DFT results

1. a-HfO₂ (6.7 OH/nm²), reaction O-H* + Ru(tmm)(CO)3 → O-Ru(CO)3(tmm·H)* (Ru(tmm)(CO)3 = tricarbonyl(trimethylenemethane)ruthenium) at a full inhibitor layer of bis(dimethylamino)dimethylsilane (bound by SiMe2(NMe2)2 + H* → SiC4H12N* + C2H7N; 1.7 per nm²), less one molecule per cell,, cell footprint 1.19 nm², gas pressure set to 10 Pa: transition-state theory on ωB97M-V//r2SCAN+rVV10 (remark: not checked against measurements; one patch of a glass that a learned potential made; with estimated vibrations) Arrhenius activation energy E_a with the adsorbed state as initial state, T = 250 °C 1.67 eV, log10[k(250 °C)/s⁻¹] for the adsorbed precursor state reacting -4.4, log10(k_−1/s⁻¹) for the reverse step at 250 °C 1.9, log10 of the forward rate per site in s⁻¹ at 250 °C, ignoring the reverse reaction -8.2
2. GaAs, substitutional S impurity at the As site, q = +1: DFT-r2SCAN (remark: such values missed their lab check; one k-point can split like atoms by about 0.3 eV) As 3d binding-energy shift from the defect-free crystal in the initial-state approximation (average of 11 atoms 4.0 Å from the defect center) 0.28 eV
3. the aqueous cleavage of the Si-N bond of Si(NH2)F2-NH2 (a cluster model of silicon nitride) by HF with H3O⁺, 3 further explicit waters, etchant at 1 mol/L, its parts already together, associative path: ωB97M-V/SMD//B3LYP-D4 (remark: this method missed its lab check) electronic energy change from the separated reactants to the third transition state, in which a new Si–O bond is formed -160.9 kJ/mol, ΔE_el for separated reactants → Int4 (adduct) -222.6 kJ/mol, ΔE_elec(separated reactants → TS4, H transfer) -203.0 kJ/mol, electronic energy of adduct intermediate I5 measured from the separated-reactant limit -212.7 kJ/mol, electronic energy of the fifth saddle point (breaking of the silicon–nitrogen bond) measured from the separated-reactant limit -142.3 kJ/mol, electronic energy ΔE of the product complex referenced to the free reactants -230.3 kJ/mol
4. isolated Ca⁰–Tc⁰ atom pair, energetically lowest electronic state obtained: scalar-relativistic r2SCAN highest occupied orbital eigenvalue ε_H at 0.6 Å -3.99 eV, highest occupied orbital eigenvalue ε_H at 0.7 Å -3.85 eV, highest occupied orbital eigenvalue ε_H at 0.8 Å -4.01 eV, highest occupied orbital eigenvalue ε_H at 0.9 Å -4.69 eV, highest occupied orbital eigenvalue ε_H at 1 Å -5.27 eV, highest occupied orbital eigenvalue ε_H at 1.1 Å -4.87 eV
5. gas-phase dissociation AuMe(PH3) → AuMe + PH3: B2GP-PLYP-D3(BJ)//ωB97X-D3(BJ) (remark: not checked against measurements) bond dissociation energy (BDE) at 0 K 1.50 eV
6. gas-phase protolysis MoCp(CO)2(NO) + HI → MoI(CO)2(NO) + CpH: PBE0-D3(BJ)//ωB97X-D3(BJ) (remark: the same calculation in ωB97M-V missed its lab check on transition metals' reaction enthalpies) enthalpy of reaction at 298 K 88.9 kJ/mol
7. bare Mo(110), bis(ethylcyclopentadienyl)ruthenium adsorbed on a full inhibitor layer of trimethoxy(propyl)silane (bound by Si(nPr)(OMe)3 → SiC5H13O2* + CH2O* + ½ H2; 2.0 per nm²), less one molecule per cell,, 1.54 nm² cell: r2SCAN+rVV10 closest approach of the molecule's H to any surface Mo atom 1.88 Å, closest approach of the molecule's Ru to any surface Mo atom 2.63 Å, height of the precursor's Ru relative to the undisturbed layer's topmost non-H atom -3.3 Å, net QTAIM (Bader) charge of the adsorbed species -0.87 e
8. an isolated pair of neutral Al and Te atoms, lowest electronic state found, spin-unrestricted: scalar-relativistic r2SCAN difference between the numbers of majority- and minority-spin electrons at 1.2 Å 1, difference between the numbers of majority- and minority-spin electrons at 1.3 Å 1, difference between the numbers of majority- and minority-spin electrons at 1.4 Å 1, difference between the numbers of majority- and minority-spin electrons at 1.5 Å 1, difference between the numbers of majority- and minority-spin electrons at 1.6 Å 1, difference between the numbers of majority- and minority-spin electrons at 1.8 Å 1
9. adsorbate-free W(110), surface W atom (bonded to 10 W, and to N, C and Mo of the adsorbate; 0.1 Å above the adsorbate-free surface's top heavy atom) beside reacted Mo(NMe2)4 (split into C8H22MoN4 (on W) and 2 × H (on W)), areal coverage of 0.88 per square nanometer: r2SCAN on r2SCAN+rVV10 geometries (remark: other products may be lower) Bader effective charge of tungsten in the ground state 0.35 e, Bader atomic charge q(W) in the core-hole final state, hole charge counted -0.24 e
10. melt-quenched amorphous InGaZnO₄ (quench rate 3 K/ps), O atom (neighbours Ga at 1.85 Å (which has 3 O), In at 2.19 Å (5 O), In at 2.20 Å (6 O); 3.21 Å from the defect) at an O vacancy (charge +1; the missing O was bonded to 1 Ga and 3 Zn; nearest metals Ga at 1.9 Å, Zn at 2.1 Å, Zn at 2.8 Å, Zn at 3.1 Å and Ga at 3.3 Å): HSE06 on r2SCAN geometries (remark: a learned potential made the glass; it may ionize in a larger cell; this form is never the stable one in HSE06) spin-up minus spin-down s-electron count in the atomic PAW sphere 0.005 electrons, p-projected spin density integrated over the atomic PAW sphere 0.052 electrons
11. the reaction NH3* → NH2* + H* on Ru(0001) precovered with 2.0 tmm per nm², 1.02 nm² cell, tmm: trimethylenemethane: r2SCAN+rVV10//rev-vdW-DF2 (remark: not checked against measurements) reaction energy at infinite separation of the adsorbed species -0.50 eV
12. SbO⁺ formation from gas-phase SbO₂ (e⁻ + SbO₂ → SbO⁺ + O + 2e⁻): CCSD(T)//ωB97X-D3(BJ) (remark: not checked against measurements) 0 K thermochemical threshold energy 10.97 eV
13. GeSe₂ in the amorphous state: r2SCAN on r2SCAN+rVV10 cells (remark: a learned potential made the glass) static dielectric constant 7.86, electronic dielectric constant 5.70
14. dysprosium-doped tetragonal ZrO₂ (space group P42/nmc) with Dy on 6.25% of its cation sites and compensating vacancies on 1.56% of its O sites, relaxed lattice parameters and positions (zero stress), one Zr₃₀Dy₂O₆₃ SQS, no configurational averaging: r2SCAN+rVV10 mass per unit volume 6.260 g/cm³, effective polar-mode frequency 226 cm^-1
15. 4H-SiC(0001), with one H on each top Si atom, etch step (*C)3SiH + H2O(g) → (*C)2SiH(OH) + *CH (H2O breaking the Si-C back bond), 0.98 nm² cell: transition-state theory on RPBE//r2SCAN+rVV10 (remark: r2SCAN+rVV10 missed its lab check on barriers; on the hexagonally stacked one of this polytype's two terraces) base-10 logarithm of the reaction rate in s⁻¹ per unoccupied site, starting from the gaseous reactant at 1 Torr and 25 °C -45.1, base-10 logarithm of the reaction rate in s⁻¹ per unoccupied site, starting from the gaseous reactant at 1 Torr and 250 °C -24.9, base-10 logarithm of the reaction rate in s⁻¹ per unoccupied site, starting from the gaseous reactant at 1 Torr and 600 °C -14.0
16. 3-layer stack of H-MoTe2 in AbA BcB CaC stacking, stacking written from the bottom layer up, anion sites capitalized, field-effect doping with two symmetric gates, 300 K electronic temperature, no relaxation upon doping, top vacuum referenced to bottom vacuum, both extrapolated to the midpoint between the two surface atomic planes: rev-vdW-DF2 (remark: the same calculation in r2SCAN+rVV10 missed its lab check) electrostatic potential jump at a sheet hole density of 3×10¹³ cm⁻² -30.2 mV, electrostatic potential jump at a sheet hole density of 1×10¹³ cm⁻² -73.2 mV, electrostatic potential jump at a sheet hole density of 0.3×10¹³ cm⁻² -102.1 mV, built-in potential step without free carriers -117.1 mV, electrostatic potential step at n_e = 0.3×10¹³ cm⁻² -107.6 mV, electrostatic potential step at n_e = 1×10¹³ cm⁻² -87.7 mV
17. germanium-doped monoclinic Hf₀.₅Zr₀.₅O₂, S.G. P21/c, 3.12% cation-site doping, 3.12% of O sites vacant and uncompensated, relaxed lattice parameters and positions (zero stress), one Zr₁₆Hf₁₅GeO₆₂ SQS, no configurational averaging: r2SCAN+rVV10 ⟨Z*⟩ of Ge 1.00 e, ⟨Z*⟩ of Hf 5.17 e, ⟨Z*⟩ of Zr 5.27 e, ⟨Z*⟩ of O -2.63 e
18. a-Al₂O₃ (7.2 OH/nm²), reaction Mo(MeCp)(CO)2(NO) → Mo(MeCp)(CO)(NO)* + CO (Mo(MeCp)(CO)2(NO) = dicarbonyl(methylcyclopentadienyl)(nitrosyl)molybdenum) at a full inhibitor layer of bis(dimethylamino)dimethylsilane (bound by SiMe2(NMe2)2 + H* → SiC4H12N* + C2H7N; 1.8 per nm²), less one molecule per cell,, 1.11 nm² surface unit cell: r2SCAN+rVV10 (remark: not checked against measurements; an unconfirmed saddle; one patch of a glass that a learned potential made; the slab has a lower form) energy of the transition state with respect to the separated reactants 0.27 eV, transition-state energy relative to the adsorbed state 1.34 eV, change in transition-state energy due to the inhibitor (inhibited − uninhibited, most favorable site on each) 0.16 eV
19. C₂H₂(ads) → 2 CH(ads) on Ir(111) with 16.5 preadsorbed Si atoms per nm², 1.03 nm² surface supercell: harmonic transition-state theory on rev-vdW-DF2 (remark: this method missed its lab check on clean surfaces' barriers; the surface itself rearranges; the layer rearranges into a lower form than its reference; the layer has a lower arrangement that the search missed; the layer is metastable) base-10 logarithm of the per-site reverse rate constant in s⁻¹ at 300 °C and unit coverages -14.0
20. gas-phase dissociative electron attachment e⁻ + ZrCl(OMe)2 → ZrCl(OMe)⁻ + OCH3: B2GP-PLYP-D3(BJ)//ωB97X-D3(BJ) (remark: not checked against measurements) 0 K thermochemical threshold energy 4.27 eV
21. amorphous Si₄₀O₇₀ cell representing SiOₓ at x = 1.75, reaction Si-O + NH3 → Si-NH2 + H-O of one molecule with one Si-O bond, for cleavage of one representative 1.63 Å bond between the attacked Si, bound to 3 O and 1 Si, and the leaving O, bridging 2 Si at 144°: transition-state theory on r2SCAN+rVV10 (remark: not checked against measurements; the glass is a bond-switching model; no tunnelling or back reaction) pre-exponential factor including the ZPE term at 25 °C (log10 of the value in s⁻¹) 11.9, lg k at 400 °C (rate constant k in s⁻¹, reactant molecule already beside the bond) -8.3, lg r at 400 °C (reaction frequency r per bond in s⁻¹, gas uptake equilibrated at 1 bar) -10.8, pre-exponential factor including the ZPE term at 400 °C (log10 of the value in s⁻¹) 11.3, lg k at 900 °C (rate constant k in s⁻¹, reactant molecule already beside the bond) -0.2, lg r at 900 °C (reaction frequency r per bond in s⁻¹, gas uptake equilibrated at 1 bar) -3.9
22. amorphous InGaZnO_x (In/Ga/Zn molar ratio 4/1/1), H atom (neighbours In at 1.80 Å (which has 4 O), In at 2.35 Å (4 O); nearest O at 2.66 and 2.70 Å) at an O vacancy holding one H (charge 0; as H on metal; the missing O was bonded to 3 In and 1 Ga; nearest metals In at 2.1 Å, In at 2.4 Å, Ga at 2.6 Å, In at 3.0 Å and In at 3.0 Å): DFT-r2SCAN (remark: a learned potential made the glass; this form is never the stable one in HSE06) spin-up minus spin-down s-electron count in the atomic PAW sphere 0.013 electrons
23. AlMe3 adsorbed on a free monolayer of MoS2, coverage 0.72 per nm², intact: ωB97M-V//r2SCAN+rVV10 (remark: not checked against measurements) E_ads (vs. ½ Al2Me6) -0.13 eV
24. LuSi in Cmcm, 0.2 atomic percent excess silicon: r2SCAN + transition-state theory with r2SCAN vibrations (remark: this method missed its lab check on diffusion in compounds; a lower path may exist) E_a of Lu net-transport diffusivity (not tracer) at 300 °C, ∥ c 2.13 eV, log10 D_Lu (cm²/s) at 100 °C, ∥ c, net transport, not tracer -34.4, log10 D_Lu (cm²/s) at 300 °C, ∥ c, net transport, not tracer -24.4, log10 D_Lu (cm²/s) at 400 °C, ∥ c, net transport, not tracer -21.6, D_0,c(Lu), net-transport diffusivity, not tracer 2e-06 cm²/s, activation volume of the non-tracer, net-transport diffusivity of Lu in the [001] direction 1.18 atomic volumes
25. amorphous In-Zn-O with In:Zn = 1:3, O atom (bonded to 3 In and 1 Zn; 2.74 Å from the defect) at an O vacancy holding two H (charge 0; as two H on metals; the missing O was bonded to 1 In and 3 Zn; nearest metals Zn at 2.1 Å, Zn at 2.1 Å, Zn at 2.3 Å, In at 2.3 Å and Zn at 3.2 Å): DFT-r2SCAN (remark: such values missed their lab check; a learned potential made the glass) ¹⁷O quadrupole coupling constant (C_Q) 2.68 MHz, quadrupole asymmetry parameter η 0.59
26. gaseous MoO2(OH)2⁻, doublet, anion of: dihydroxodioxomolybdenum: ωB97X-D3(BJ) energy of zero-point vibrations 0.893 eV, lowest harmonic wavenumber ν̃_min 181 cm^-1, highest normal-mode frequency (harmonic) 3905 cm^-1
27. gas-phase dissociative electron attachment e⁻ + (CH2SiH2)2 → C2H7Si2 (SMILES [CH]1[SiH2]C[SiH2]1) + H⁻, parent molecule: 1,3-disilacyclobutane: B2GP-PLYP-D3(BJ)//ωB97X-D3(BJ) (remark: not checked against measurements) 0 K thermochemical threshold energy 3.60 eV
28. N(CH₃)₃ loss from AlH(N(CH₃)₃)* to give AlH* + N(CH₃)₃* on platinum (111): r2SCAN+rVV10//rev-vdW-DF2 (remark: the same calculation in rev-vdW-DF2 missed its lab check; a pose with a barely broken bond is lower) activation barrier relative to the adsorbed reactant 0.78 eV
29. ZrCl₃ in P6₃/mcm: RPBE//rev-vdW-DF2 (remark: not checked against measurements; has imaginary modes; open d shells are described poorly without a U) enthalpy of formation at 298 K from solid Zr and Cl₂ gas at 1 bar (harmonic approximation) -1.682 eV/atom
30. hexagonal La2O3 in P-3m1, C on La's site: DFT-r2SCAN QTAIM charge of the C atom with the defect in the +1 charge state 2.29 e, QTAIM charge of the C atom with the defect in the -1 charge state 1.09 e
31. clean Ru(0001) vs. SiOCH modelled as methylated a-SiO₂ with 2.8 Si-CH₃/nm² and 1.4 OH/nm², initial uptake of tricarbonyl(trimethylenemethane)ruthenium after the inhibitor 2,2,6,6-tetramethyl-3,5-heptanedione (enol) (100 Pa; a full layer wherever it stays), under 10 Pa of precursor: transition-state theory on rev-vdW-DF2//r2SCAN+rVV10 (no better than guessing on published processes) (remark: this method missed its lab check on sticking probabilities; first steps on ideal surfaces, not a film's selectivity; one patch of a glass that a learned potential made; the slab may have a lower form; this approach missed its lab check on selectivity; uptake on Ru(0001) is rough; uptake on SiOCH may be too low) log10(R_Ru(0001)/R_SiOCH) for uptake at 150 °C -13.0
32. V_O in a-In-Ga-Zn-O (In:Ga:Zn = 2:1:3), site-averaged, E_F at the CBM, relative to ½O₂: DD-PBE0 (remark: a learned potential made the glass; not checked against measurements; some of its traps are shallow in r2SCAN, and may ionise in a larger cell) charged-state formation energy (q = 0) 3.45 eV